Relaxed structures from a DFT study of C on O's site in SnO2 (P42/mnm)

They can include metastable forms and reference structures, such as a clean host or a free molecule. Learned potentials proposed many of the starting structures, and made any amorphous part.

A periodic cell (CO79Sn40), relaxed in HSE06:
120
Lattice="9.5191 -4.7596 -6.4013 -4.7596 -9.5191 6.4013 -9.5191 4.7596 -6.4013" pbc="T T T"
O 0.893 -0.97 -11.182
O 1.478 -3.308 -9.598
O -1.47 -1.464 -9.603
O -3.316 1.462 -9.598
O -3.849 -5.668 -7.993
O -0.91 -3.823 -8.009
O 3.842 -3.836 -8.001
Sn -2.378 -2.378 -8.001
Sn 2.39 -2.374 -8.003
O -3.841 -0.923 -8.002
O 0.921 -0.931 -8
O -5.681 0.925 -7.997
C -3.331 -8.094 -6.401
O -1.411 -6.168 -6.402
O 3.302 -6.216 -6.402
Sn 4.758 -4.763 -6.402
Sn -4.774 -4.734 -6.402
Sn 0.02 -4.74 -6.402
O -3.305 -3.293 -6.402
O 1.473 -3.295 -6.402
O 6.214 -3.306 -6.401
O -6.218 -1.459 -6.402
O -1.459 -1.46 -6.402
Sn -4.76 -0.005 -6.402
Sn 0.001 -0.01 -6.402
O -8.06 1.458 -6.402
O -3.305 1.453 -6.402
O -5.729 -8.632 -4.779
O -0.9 -8.603 -4.808
O 3.831 -8.599 -4.8
Sn 7.112 -7.162 -4.787
Sn -7.145 -7.148 -4.799
Sn -2.337 -7.099 -4.766
Sn 2.381 -7.134 -4.799
O -3.85 -5.669 -4.81
O 0.935 -5.671 -4.793
O 5.672 -5.69 -4.799
O -5.7 -3.837 -4.8
O -0.91 -3.823 -4.794
O 3.842 -3.836 -4.802
Sn -7.147 -2.373 -4.801
Sn -2.377 -2.378 -4.802
Sn 2.39 -2.374 -4.8
O -8.598 -0.914 -4.804
O -3.841 -0.923 -4.801
O 0.921 -0.931 -4.803
O -5.681 0.925 -4.807
Sn -7.138 2.378 -4.801
O -1.452 -10.974 -3.203
Sn -4.755 -9.52 -3.198
Sn 0.009 -9.523 -3.2
Sn 4.744 -9.525 -3.2
O -3.296 -8.059 -3.168
O 1.456 -8.058 -3.202
O 6.204 -8.073 -3.188
O -6.22 -6.228 -3.201
O -1.446 -6.204 -3.18
O 3.301 -6.216 -3.197
Sn -9.511 -4.764 -3.202
Sn -4.775 -4.766 -3.202
Sn 4.757 -4.759 -3.199
Sn 0.013 -4.744 -3.2
O -8.063 -3.298 -3.2
O -3.315 -3.313 -3.214
O 1.478 -3.308 -3.205
O -6.218 -1.456 -3.205
O -1.469 -1.464 -3.2
O -10.966 -1.444 -3.222
Sn -9.506 0.016 -3.202
Sn -4.763 0 -3.203
O -3.316 1.462 -3.205
Sn 2.374 -11.908 -1.603
O 0.93 -10.44 -1.597
O -5.686 -8.609 -1.597
O -0.914 -8.595 -1.601
O 3.819 -8.597 -1.602
Sn -7.138 -7.153 -1.6
Sn -2.386 -7.145 -1.59
Sn 2.372 -7.132 -1.601
O -8.586 -5.69 -1.602
O -3.842 -5.68 -1.601
O 0.922 -5.673 -1.598
O -10.42 -3.843 -1.593
O -5.688 -3.84 -1.602
O -0.925 -3.836 -1.601
Sn -7.138 -2.374 -1.602
Sn -2.407 -2.403 -1.615
Sn 2.382 -2.381 -1.601
Sn -11.857 -2.339 -1.636
O 0.893 -0.97 -1.621
O -8.584 -0.912 -1.608
O -3.847 -0.93 -1.603
O -1.451 -10.972 0
O 3.328 -11.007 0
Sn 0.003 -9.514 0
O -3.305 -8.069 0
O 1.455 -8.055 0
O -10.998 -6.186 0
O -6.22 -6.226 0
O -1.461 -6.217 0
Sn -9.487 -4.768 0
Sn -4.77 -4.767 0
Sn -0.005 -4.755 0
O -8.05 -3.3 0
O -3.317 -3.314 0
O -1.503 -1.498 0
Sn -0.085 -0.086 0
O 0.93 -10.44 1.597
O -5.686 -8.609 1.596
O -0.914 -8.595 1.601
Sn -7.138 -7.153 1.6
Sn -2.386 -7.145 1.59
O -8.586 -5.69 1.602
O -3.842 -5.68 1.601
O -0.925 -3.836 1.601
O -1.452 -10.974 3.202
Sn -4.755 -9.52 3.197
O -3.296 -8.059 3.168
O -6.219 -6.228 3.2
O -5.729 -8.632 4.779

A periodic cell (CO79Sn40, charge +2), relaxed in HSE06:
120
Lattice="9.5191 -4.7596 -6.4013 -4.7596 -9.5191 6.4013 -9.5191 4.7596 -6.4013" pbc="T T T"
O 0.922 -0.924 -11.196
O 1.432 -3.355 -9.625
O -1.452 -1.473 -9.601
O -3.288 1.468 -9.603
O 3.805 -3.903 -8.052
O -3.786 -5.697 -8.038
Sn 2.37 -2.397 -8.012
Sn -2.414 -2.338 -7.99
O -3.863 -0.909 -8.011
O 0.917 -0.937 -8.013
O -5.658 0.98 -8.033
O -0.971 -3.825 -7.944
Sn -4.677 -4.808 -6.466
O -6.35 -1.319 -6.532
Sn -4.755 -9.517 -6.396
O -3.316 -8.038 -6.393
O 3.292 -6.256 -6.445
O -1.455 -6.22 -6.402
Sn 0.015 -4.77 -6.39
Sn 4.746 -4.751 -6.413
O -3.352 -3.277 -6.375
O 1.458 -3.311 -6.414
O 6.223 -3.271 -6.408
O -1.476 -1.455 -6.395
Sn -4.804 0.011 -6.421
Sn 0 -0.008 -6.405
O -8.071 1.428 -6.399
O -3.321 1.458 -6.386
Sn -7.933 -1.871 -5.075
O -5.683 -8.594 -4.804
O -0.944 -8.635 -4.791
O 3.852 -8.592 -4.789
Sn -2.371 -7.155 -4.802
Sn -7.133 -7.134 -4.791
Sn 2.392 -7.139 -4.802
Sn 7.121 -7.114 -4.798
O 0.928 -5.691 -4.812
O 5.673 -5.665 -4.816
O -3.865 -5.634 -4.8
O -0.924 -3.838 -4.814
O 3.829 -3.836 -4.825
Sn -2.367 -2.376 -4.787
Sn 2.371 -2.379 -4.808
O -3.857 -0.929 -4.811
O 0.915 -0.928 -4.806
O -5.752 0.831 -4.755
Sn -7.156 2.374 -4.799
O -5.581 -3.58 -4.527
C -6.147 -2.506 -4.183
O -1.454 -11.024 -3.203
Sn -4.766 -9.514 -3.2
Sn 0.012 -9.543 -3.207
Sn 4.774 -9.512 -3.206
O 1.471 -8.073 -3.216
O 6.24 -8.066 -3.196
O -3.327 -8.034 -3.204
O -6.191 -6.195 -3.2
O -1.484 -6.21 -3.212
O 3.311 -6.205 -3.235
Sn -9.515 -4.762 -3.196
Sn -0.003 -4.765 -3.233
Sn 4.755 -4.731 -3.215
O -3.261 -3.324 -3.171
O 1.453 -3.304 -3.212
O -8.166 -3.213 -3.17
O -10.925 -1.482 -3.217
O -1.476 -1.421 -3.203
Sn -4.641 0.073 -3.208
O -3.25 1.499 -3.199
Sn -4.645 -4.847 -3.083
O -5.808 -1.856 -3.114
Sn -9.625 0.075 -3.12
Sn 2.398 -7.133 -1.654
O -0.944 -3.793 -1.66
Sn 2.421 -11.868 -1.585
O 0.939 -10.45 -1.607
O -5.686 -8.603 -1.597
O -0.931 -8.648 -1.619
O 3.871 -8.597 -1.582
Sn -2.341 -7.187 -1.6
Sn -7.142 -7.142 -1.591
O -8.581 -5.672 -1.594
O 0.863 -5.687 -1.632
O -10.458 -3.879 -1.574
O -5.709 -3.929 -1.555
Sn -11.871 -2.416 -1.599
Sn 2.373 -2.378 -1.62
Sn -2.385 -2.341 -1.596
O -8.567 -0.902 -1.629
O -3.796 -0.864 -1.596
O 0.92 -0.922 -1.596
O -3.771 -5.714 -1.514
Sn -7.224 -2.503 -1.538
O 1.407 -8.056 -0.08
Sn -0.095 -4.671 -0.095
O -1.453 -11.006 -0.014
O 3.316 -10.904 0.035
Sn -0.002 -9.563 -0.011
O -3.277 -8.089 -0.003
O -10.984 -6.265 0.008
O -6.196 -6.233 0.004
O -1.423 -6.234 0.006
Sn -9.542 -4.81 0.017
Sn -4.747 -4.766 0.041
O -3.286 -3.299 0.004
O -1.434 -1.476 0.012
O -8.105 -3.334 0.059
O 0.94 -10.427 1.605
O -5.66 -8.59 1.599
O -0.868 -8.558 1.581
Sn -2.389 -7.162 1.592
Sn -7.105 -7.129 1.591
O -8.599 -5.71 1.606
O -3.81 -5.683 1.615
O -0.908 -3.872 1.6
O -1.466 -10.961 3.183
Sn -4.751 -9.514 3.2
O -3.273 -8.073 3.199
O -6.191 -6.203 3.206
O -5.661 -8.577 4.811

A periodic cell (CO79Sn40, charge +3, net moment 1 μB), relaxed in HSE06:
120
Lattice="9.5191 -4.7596 -6.4013 -4.7596 -9.5191 6.4013 -9.5191 4.7596 -6.4013" pbc="T T T"
O 1.448 -3.165 -9.666
O -1.376 -1.453 -9.647
O -3.272 1.432 -9.614
O -3.851 -5.718 -7.973
O -0.911 -3.839 -8.002
O 3.841 -3.826 -8.02
Sn -2.345 -2.37 -8.002
Sn 2.389 -2.352 -8.013
O -3.79 -0.914 -8.022
O 0.939 -0.869 -8.035
O -5.686 0.879 -8.009
O -3.224 -8.357 -6.572
O -1.47 -6.266 -6.364
O 3.28 -6.224 -6.41
Sn 4.751 -4.769 -6.41
Sn -4.795 -4.714 -6.41
Sn 0.019 -4.742 -6.399
O 6.273 -3.358 -6.397
O -3.302 -3.302 -6.413
O 1.461 -3.275 -6.419
O -6.184 -1.477 -6.401
O -1.425 -1.482 -6.397
Sn -4.721 -0.037 -6.418
Sn 0.011 -0.016 -6.382
O -3.342 1.501 -6.387
O -8.089 1.563 -6.361
C -2.527 -8.894 -5.529
O -3.285 -9.933 -5.037
O -5.605 -8.643 -4.839
O 3.815 -8.596 -4.786
Sn 7.091 -7.176 -4.782
Sn -7.145 -7.14 -4.806
Sn 2.381 -7.132 -4.803
O 0.91 -5.688 -4.801
O 5.673 -5.7 -4.805
O -3.889 -5.646 -4.797
O -0.956 -3.897 -4.792
O -5.718 -3.846 -4.797
O 3.854 -3.84 -4.814
Sn -7.139 -2.354 -4.798
Sn -2.377 -2.397 -4.804
Sn 2.419 -2.375 -4.823
O -8.554 -0.856 -4.799
O -3.801 -0.924 -4.802
O 0.95 -0.932 -4.814
O -5.638 0.861 -4.8
Sn -6.975 2.324 -4.831
Sn -2.397 -6.903 -4.642
O -1.416 -10.918 -3.233
Sn 4.75 -9.524 -3.191
O 6.222 -8.066 -3.169
O 1.376 -8.031 -3.21
O -6.191 -6.269 -3.203
O 3.29 -6.231 -3.201
Sn 4.763 -4.771 -3.211
Sn -9.518 -4.748 -3.236
Sn -4.826 -4.734 -3.17
Sn 0.051 -4.728 -3.188
O -8.079 -3.277 -3.211
O -3.332 -3.323 -3.214
O 1.483 -3.297 -3.232
O -6.207 -1.463 -3.19
O -1.457 -1.488 -3.198
O -10.95 -1.413 -3.23
Sn -4.727 -0.037 -3.19
Sn 0.031 -0.036 -3.235
Sn -9.491 0.055 -3.216
O -3.343 1.512 -3.204
Sn -4.814 -9.397 -3.123
O -3.374 -7.951 -3.086
O -1.362 -6.248 -3.11
Sn 0.138 -9.618 -3.047
O -8.564 -5.664 -1.66
Sn -11.827 -2.308 -1.658
Sn 2.399 -11.919 -1.59
O -0.919 -8.622 -1.608
O 3.799 -8.611 -1.615
Sn -7.158 -7.139 -1.596
Sn 2.374 -7.111 -1.591
O -3.842 -5.647 -1.582
O 0.965 -5.621 -1.575
O -10.428 -3.82 -1.634
O -5.745 -3.847 -1.574
O -0.916 -3.843 -1.6
Sn -7.171 -2.366 -1.605
Sn -2.411 -2.439 -1.621
Sn 2.388 -2.412 -1.63
O 0.879 -0.989 -1.623
O -8.602 -0.89 -1.612
O -3.814 -0.926 -1.59
O 0.975 -10.466 -1.485
O -5.728 -8.594 -1.531
Sn -2.387 -7.126 -1.517
O -10.845 -6.326 -0.066
Sn -9.496 -4.802 -0.11
Sn -0.182 -0.08 -0.117
O -1.446 -10.959 -0.019
O 3.35 -11.024 0.009
Sn -0.011 -9.481 0.042
O -3.31 -8.06 0.038
O 1.44 -8.027 0.001
O -6.271 -6.193 0.02
O -1.44 -6.215 0.032
Sn -4.786 -4.757 0.015
Sn 0.004 -4.731 0.014
O -8.164 -3.266 0.026
O -3.326 -3.311 0.002
O -1.47 -1.545 0.016
O 0.929 -10.439 1.594
O -5.678 -8.608 1.609
O -0.94 -8.581 1.609
Sn -7.133 -7.158 1.603
Sn -2.396 -7.122 1.618
O -3.859 -5.677 1.617
O -8.706 -5.565 1.601
O -0.931 -3.822 1.602
O -1.447 -10.975 3.196
O -3.287 -8.053 3.224
O -6.276 -6.184 3.197
O -5.688 -8.604 4.735

A periodic cell (CO79Sn40, charge +4), relaxed in HSE06:
120
Lattice="9.5191 -4.7596 -6.4013 -4.7596 -9.5191 6.4013 -9.5191 4.7596 -6.4013" pbc="T T T"
O 0.899 -0.936 -11.206
O 1.507 -3.311 -9.583
O -1.486 -1.435 -9.611
Sn -0.006 -0.021 -9.602
O -3.362 1.478 -9.64
O -0.881 -3.757 -8.069
Sn 2.503 -2.29 -8.124
O -3.802 -5.688 -7.995
O 3.922 -3.745 -8.02
Sn -2.379 -2.348 -8
O 0.923 -1 -7.969
O -5.683 0.897 -8.032
O -3.793 -0.905 -7.935
O 3.224 -5.796 -6.475
Sn -0.256 -4.801 -6.542
Sn 5.008 -4.701 -6.509
O -3.31 -8.091 -6.409
O -1.471 -6.312 -6.384
Sn -4.729 -4.768 -6.392
O -3.208 -3.363 -6.394
O 6.254 -3.208 -6.389
O -1.414 -1.508 -6.383
O -6.205 -1.436 -6.373
Sn -4.768 0.039 -6.388
O -8.063 1.439 -6.409
O -3.313 1.488 -6.399
O 1.626 -4.073 -6.029
C 2.504 -5.034 -5.504
O 3.485 -4.2 -4.906
O -5.667 -8.582 -4.792
O -0.903 -8.561 -4.808
O 3.869 -8.556 -4.808
Sn -2.441 -7.195 -4.781
Sn -7.076 -7.094 -4.782
Sn 7.151 -7.149 -4.803
O -3.835 -5.701 -4.779
O 5.66 -5.643 -4.827
O -0.827 -3.952 -4.816
O -5.641 -3.822 -4.79
Sn -7.101 -2.38 -4.79
Sn -2.402 -2.357 -4.801
O 0.857 -0.971 -4.824
O -8.572 -0.935 -4.795
O -3.848 -0.913 -4.804
O -5.692 0.951 -4.813
Sn -7.161 2.387 -4.839
Sn 2.427 -7.191 -4.683
Sn 2.308 -2.308 -4.726
O -1.435 -10.922 -3.292
Sn 0.011 -9.483 -3.208
Sn 4.8 -9.51 -3.184
O -3.294 -8.091 -3.164
O 1.402 -7.967 -3.154
O 6.212 -8.021 -3.194
O -6.222 -6.195 -3.167
O -1.398 -6.247 -3.22
Sn -9.512 -4.773 -3.206
Sn -4.754 -4.744 -3.185
O 1.433 -3.353 -3.203
O -8.064 -3.315 -3.228
O -3.244 -3.34 -3.21
O -10.986 -1.468 -3.199
O -1.423 -1.527 -3.208
O -6.243 -1.42 -3.169
Sn -9.503 -0.015 -3.243
Sn -4.77 0.046 -3.242
Sn -0.043 0.002 -3.194
O -3.288 1.492 -3.206
O 3.405 -6.288 -3.104
Sn 4.834 -4.839 -3.136
Sn -0.127 -4.671 -3.059
O -3.826 -0.929 -1.679
Sn 2.422 -11.833 -1.627
O 0.899 -10.435 -1.599
O -0.961 -8.656 -1.578
O -5.704 -8.624 -1.615
O 3.853 -8.608 -1.58
Sn -2.377 -7.15 -1.583
Sn -7.155 -7.138 -1.596
O -3.814 -5.66 -1.605
O 0.924 -5.655 -1.613
O -8.573 -5.637 -1.588
O -10.428 -3.844 -1.61
O -5.67 -3.759 -1.566
Sn -11.936 -2.446 -1.632
Sn -7.202 -2.395 -1.648
Sn -2.396 -2.381 -1.594
Sn 2.379 -2.396 -1.579
O -8.68 -0.954 -1.613
O 0.911 -0.942 -1.617
Sn 2.407 -7.133 -1.536
O -0.963 -3.821 -1.497
O -1.52 -11.131 0.038
O 3.321 -10.952 0
Sn -4.786 -9.492 -0.009
Sn 0.016 -9.512 0.012
O -3.317 -8.065 0.002
O 1.458 -8.047 0.023
O -10.969 -6.217 -0.012
O -6.201 -6.215 -0.011
O -1.44 -6.243 0.004
Sn -4.744 -4.771 -0.001
Sn 0.019 -4.796 0.037
Sn -9.52 -4.744 0.004
O -3.337 -3.26 0.01
O -1.517 -1.412 -0.001
Sn -0.016 -0.006 -0.006
O -8.05 -3.146 0.053
O 0.907 -10.464 1.592
O -0.967 -8.664 1.597
O -5.701 -8.611 1.6
Sn -7.13 -7.113 1.594
Sn -2.387 -7.145 1.599
O -3.824 -5.661 1.604
O -8.544 -5.598 1.595
O -0.903 -3.832 1.6
O -1.421 -11.06 3.201
O -3.315 -8.102 3.173
O -6.198 -6.174 3.181
O -5.703 -8.595 4.8

A periodic cell (CO79Sn40, charge +6), relaxed in HSE06:
120
Lattice="9.5191 -4.7596 -6.4013 -4.7596 -9.5191 6.4013 -9.5191 4.7596 -6.4013" pbc="T T T"
Sn 0.132 -0.112 -12.668
O 0.936 -0.957 -11.094
O 1.604 -3.404 -9.604
O -1.445 -1.417 -9.605
O -3.306 1.416 -9.61
O -3.842 -5.703 -8.007
O 3.93 -3.853 -8.032
O -0.867 -3.798 -8.003
Sn -2.324 -2.369 -8.031
Sn 2.352 -2.333 -8.008
O -3.799 -0.942 -8.004
O 0.878 -0.923 -8
O -5.635 0.905 -7.997
O 3.363 -6.246 -6.451
O 6.296 -3.351 -6.498
O -3.34 -3.313 -6.493
O -3.369 -8.04 -6.435
O -1.469 -6.175 -6.367
Sn -4.741 -4.78 -6.408
Sn 0.021 -4.746 -6.407
O 1.524 -3.35 -6.429
O -6.19 -1.505 -6.379
O -1.524 -1.43 -6.35
Sn -4.709 -0.053 -6.428
O -3.245 1.421 -6.35
O -8.075 1.513 -6.408
Sn 4.681 -4.697 -6.332
O 5.707 -5.647 -4.853
Sn -2.492 -2.5 -4.915
O 0.877 -1.017 -4.889
O -5.641 1.002 -4.899
O 3.797 -8.667 -4.773
O -5.687 -8.639 -4.839
O -0.969 -8.61 -4.845
Sn -7.168 -7.179 -4.777
Sn 2.401 -7.156 -4.798
Sn -2.399 -7.117 -4.797
Sn 7.183 -7.108 -4.77
O 0.968 -5.67 -4.835
O -3.803 -5.62 -4.785
O -5.646 -3.843 -4.806
O -0.896 -3.768 -4.772
O 3.858 -3.815 -4.752
Sn -7.199 -2.497 -4.837
Sn 2.381 -2.428 -4.811
O -8.557 -0.951 -4.787
Sn -7.13 2.408 -4.805
O -3.865 -0.904 -4.692
Sn -5.201 -0.047 -3.325
O -1.444 -10.987 -3.199
Sn -4.78 -9.459 -3.166
Sn 4.811 -9.497 -3.192
Sn -0.079 -9.431 -3.229
O 1.433 -8.052 -3.21
O -3.336 -8.017 -3.204
O 6.234 -8.033 -3.206
O -6.231 -6.251 -3.207
O 3.34 -6.259 -3.207
O -1.438 -6.223 -3.21
Sn -9.55 -4.791 -3.201
Sn -4.802 -4.788 -3.197
Sn 0.06 -4.832 -3.224
Sn 4.783 -4.814 -3.187
O -8.074 -3.389 -3.209
O 1.441 -3.287 -3.195
O -3.204 -3.216 -3.174
O -6.301 -1.603 -3.194
O -10.972 -1.4 -3.206
Sn -9.489 0.005 -3.202
O -2.968 1 -2.873
O -1.608 -0.801 -2.753
C -2.684 -0.181 -2.494
O -3.569 -0.853 -1.835
O 0.758 -10.394 -1.616
O 3.762 -8.717 -1.609
O -5.715 -8.58 -1.591
O -0.991 -8.579 -1.601
Sn -7.19 -7.156 -1.62
Sn 2.395 -7.163 -1.606
Sn -2.399 -7.106 -1.602
O -8.651 -5.735 -1.596
O 0.983 -5.685 -1.599
O -3.781 -5.578 -1.604
O -0.792 -3.861 -1.616
O -10.427 -3.822 -1.593
O -5.661 -3.814 -1.61
Sn -7.232 -2.469 -1.577
Sn 2.419 -2.44 -1.608
Sn -11.816 -2.322 -1.578
O -8.614 -0.961 -1.594
O 0.793 -0.816 -1.638
Sn 2.259 -11.561 -1.485
Sn -2.311 -2.679 -1.47
O -6.203 -6.206 -0.069
O -1.462 -1.439 -0.052
O -1.468 -11.006 0
O 3.364 -11.041 0.046
Sn -4.789 -9.489 -0.037
Sn -0.12 -9.464 0.028
O 1.43 -8.114 -0.036
O -3.317 -8.031 0.018
O -11.056 -6.168 -0.027
O -1.441 -6.169 -0.024
Sn -9.532 -4.79 -0.001
Sn -4.787 -4.75 0.003
Sn 0.092 -4.8 0.022
O -8.049 -3.361 0.042
O -3.343 -3.279 0.078
Sn -7.035 -7.061 1.514
O 0.874 -10.484 1.563
O -5.64 -8.596 1.645
O -0.971 -8.576 1.633
Sn -2.341 -7.04 1.573
O -3.884 -5.693 1.601
O -0.868 -3.807 1.584
O -8.612 -5.764 1.655
Sn -4.423 -9.47 3.039
O -1.579 -10.914 3.201
O -3.274 -7.935 3.218
O -6.237 -6.376 3.269

A periodic cell (CO79Sn40, charge +5, net moment 1 μB), relaxed in HSE06:
120
Lattice="9.5191 -4.7596 -6.4013 -4.7596 -9.5191 6.4013 -9.5191 4.7596 -6.4013" pbc="T T T"
O 0.891 -0.913 -11.169
O 1.582 -3.377 -9.612
O -1.447 -1.418 -9.605
O -3.323 1.424 -9.597
O -3.852 -5.709 -8.005
O -0.872 -3.792 -8.003
O 3.901 -3.847 -8.027
Sn -2.333 -2.36 -8.029
Sn 2.348 -2.328 -8.007
O -3.814 -0.939 -8.003
O 0.876 -0.92 -8.002
O -5.658 0.911 -7.997
O 6.271 -3.357 -6.466
O -3.332 -3.317 -6.489
O -3.329 -8.025 -6.427
O -1.456 -6.164 -6.366
O 3.36 -6.243 -6.449
Sn -4.741 -4.777 -6.401
Sn 0.018 -4.734 -6.404
O 1.503 -3.322 -6.42
O -6.204 -1.499 -6.38
Sn -4.732 -0.04 -6.431
O -3.257 1.421 -6.355
O -8.07 1.493 -6.405
Sn -4.719 -9.538 -6.345
Sn 4.674 -4.691 -6.325
O -1.525 -1.428 -6.346
Sn -2.5 -2.489 -4.906
O -5.668 1.025 -4.906
O 3.802 -8.664 -4.779
O -5.71 -8.605 -4.811
O -0.943 -8.613 -4.826
Sn -7.181 -7.168 -4.761
Sn 2.402 -7.157 -4.799
Sn -2.383 -7.125 -4.796
Sn 7.175 -7.107 -4.772
O 0.965 -5.672 -4.836
O 5.687 -5.654 -4.838
O -3.798 -5.627 -4.782
O -5.636 -3.83 -4.797
O -0.903 -3.763 -4.765
O 3.834 -3.811 -4.752
Sn -7.195 -2.494 -4.833
Sn 2.364 -2.398 -4.802
O -8.56 -0.954 -4.782
O 0.868 -0.972 -4.839
Sn -7.171 2.449 -4.819
O -3.905 -0.918 -4.709
Sn -5.223 -0.015 -3.332
O -1.459 -10.977 -3.203
Sn -4.778 -9.461 -3.183
Sn -0.043 -9.466 -3.216
Sn 4.808 -9.503 -3.196
O 1.446 -8.063 -3.209
O -3.322 -8.027 -3.2
O 6.236 -8.039 -3.205
O 3.331 -6.255 -3.207
O -6.238 -6.24 -3.193
O -1.43 -6.228 -3.206
Sn -9.553 -4.784 -3.197
Sn -4.796 -4.792 -3.194
Sn 0.062 -4.831 -3.224
Sn 4.763 -4.801 -3.185
O -8.07 -3.386 -3.205
O 1.445 -3.3 -3.201
O -3.218 -3.237 -3.176
O -6.305 -1.587 -3.191
O -10.964 -1.396 -3.205
Sn -9.492 0.013 -3.202
O -3.017 0.945 -2.924
O -1.677 -0.883 -2.822
C -2.734 -0.235 -2.532
O -3.605 -0.874 -1.827
O 0.825 -10.451 -1.616
O 3.785 -8.697 -1.609
O -5.712 -8.585 -1.589
O -0.959 -8.599 -1.599
Sn -7.19 -7.161 -1.617
Sn 2.398 -7.168 -1.606
Sn -2.383 -7.123 -1.602
O -8.644 -5.725 -1.592
O 0.978 -5.697 -1.599
O -3.776 -5.594 -1.603
O -0.799 -3.873 -1.615
O -10.417 -3.811 -1.59
O -5.655 -3.813 -1.607
Sn -7.227 -2.465 -1.576
Sn 2.392 -2.418 -1.608
Sn -11.814 -2.313 -1.576
O -8.604 -0.945 -1.593
O 0.819 -0.887 -1.642
Sn 2.348 -11.653 -1.481
Sn -2.325 -2.695 -1.47
O -6.206 -6.206 -0.072
O -1.501 -1.451 -0.059
O -1.471 -10.999 0
Sn -4.783 -9.491 -0.023
Sn -0.079 -9.497 0.017
O 1.445 -8.123 -0.034
O -3.307 -8.038 0.014
O -11.044 -6.169 -0.028
O -1.435 -6.178 -0.025
Sn -9.535 -4.787 0.002
Sn -4.783 -4.764 0.003
Sn 0.093 -4.803 0.022
O -8.046 -3.358 0.041
O 3.338 -10.993 0.085
O -3.35 -3.301 0.083
Sn -7.042 -7.063 1.509
O 0.873 -10.484 1.58
O -5.656 -8.581 1.639
O -0.944 -8.579 1.615
Sn -2.328 -7.057 1.573
O -8.613 -5.772 1.648
O -3.876 -5.703 1.602
O -0.872 -3.81 1.582
Sn -4.487 -9.423 3.105
O -1.553 -10.926 3.201
O -3.234 -7.95 3.213
O -6.238 -6.351 3.238

A periodic cell (CO79Sn40, charge +4), relaxed in HSE06:
120
Lattice="9.5191 -4.7596 -6.4013 -4.7596 -9.5191 6.4013 -9.5191 4.7596 -6.4013" pbc="T T T"
O 0.854 -0.869 -11.23
O 1.566 -3.351 -9.621
O -1.446 -1.417 -9.606
O -3.332 1.428 -9.581
O -3.867 -5.723 -8.004
O -0.873 -3.787 -8.004
O 3.868 -3.849 -8.017
Sn -2.337 -2.354 -8.03
Sn 2.349 -2.323 -8.004
O -3.824 -0.937 -8.003
O 0.878 -0.915 -8.005
O -5.674 0.923 -7.996
O -3.313 -3.329 -6.489
O -3.296 -8.016 -6.419
O -1.439 -6.161 -6.364
O 3.363 -6.231 -6.446
Sn -4.739 -4.771 -6.392
Sn 0.021 -4.724 -6.401
O 6.232 -3.354 -6.411
O 1.481 -3.29 -6.409
O -6.217 -1.486 -6.384
Sn -4.747 -0.028 -6.435
O -3.258 1.424 -6.358
O -8.069 1.491 -6.404
Sn 4.67 -4.67 -6.31
O -1.523 -1.426 -6.345
Sn -2.506 -2.481 -4.902
O -5.693 1.048 -4.922
O -5.722 -8.573 -4.793
O -0.907 -8.624 -4.793
Sn 2.413 -7.154 -4.8
Sn -2.357 -7.141 -4.792
Sn 7.173 -7.103 -4.776
O 0.97 -5.671 -4.837
O 5.668 -5.663 -4.821
O -3.781 -5.635 -4.778
O -5.608 -3.807 -4.781
O -0.905 -3.762 -4.761
Sn -7.181 -2.489 -4.83
Sn 2.346 -2.362 -4.789
O -8.556 -0.954 -4.78
O 0.851 -0.927 -4.786
Sn -7.204 2.493 -4.831
Sn -7.194 -7.156 -4.748
O 3.803 -3.805 -4.741
O -3.952 -0.949 -4.739
Sn -5.243 0.027 -3.343
O -1.457 -10.98 -3.204
Sn -4.775 -9.458 -3.199
Sn 0.029 -9.529 -3.191
Sn 4.805 -9.507 -3.206
O 1.475 -8.079 -3.21
O -3.3 -8.04 -3.195
O 6.247 -8.048 -3.207
O -6.238 -6.229 -3.18
O -1.413 -6.237 -3.2
O 3.324 -6.247 -3.205
Sn -9.556 -4.767 -3.195
Sn -4.777 -4.802 -3.19
Sn 0.069 -4.827 -3.223
Sn 4.749 -4.787 -3.181
O -8.058 -3.376 -3.2
O -3.212 -3.255 -3.175
O 1.444 -3.298 -3.2
O -6.303 -1.564 -3.189
O -10.95 -1.397 -3.205
Sn -9.489 0.02 -3.203
O -3.109 0.878 -3.022
O -1.734 -0.932 -2.896
C -2.791 -0.281 -2.593
O -3.625 -0.893 -1.828
O 0.951 -10.546 -1.617
O 3.828 -8.662 -1.608
O -5.704 -8.587 -1.588
O -0.904 -8.638 -1.597
Sn -7.187 -7.158 -1.613
Sn -2.349 -7.153 -1.602
Sn 2.407 -7.175 -1.606
O -8.64 -5.712 -1.588
O 0.979 -5.705 -1.601
O -3.759 -5.615 -1.603
O -0.799 -3.876 -1.614
O -10.406 -3.793 -1.586
O -5.636 -3.809 -1.607
Sn -7.209 -2.456 -1.575
Sn 2.371 -2.393 -1.607
Sn -11.813 -2.303 -1.574
O -8.589 -0.927 -1.591
O 0.819 -0.904 -1.642
Sn 2.557 -11.818 -1.47
Sn -2.323 -2.69 -1.472
O -6.201 -6.198 -0.081
O -1.524 -1.447 -0.063
Sn 4.713 -14.196 -0.02
O -1.466 -10.998 0.003
Sn -0.001 -9.562 -0.004
Sn -4.775 -9.492 -0.01
O 1.474 -8.135 -0.029
O -3.289 -8.049 0.007
O -11.042 -6.157 -0.031
O -1.417 -6.19 -0.03
Sn -9.536 -4.776 0.006
Sn -4.761 -4.776 -0.002
Sn 0.1 -4.803 0.021
O -8.038 -3.35 0.039
O 3.307 -10.923 0.138
O -3.338 -3.312 0.08
Sn -7.038 -7.052 1.502
O 0.874 -10.485 1.612
O -5.664 -8.558 1.63
O -0.908 -8.588 1.586
Sn -2.304 -7.079 1.569
O -8.612 -5.784 1.626
O -3.848 -5.708 1.596
O -5.691 -3.885 1.604
O -0.871 -3.81 1.579
O -1.54 -10.923 3.208
Sn -4.556 -9.355 3.169
O -3.198 -7.961 3.208
O -6.233 -6.284 3.183
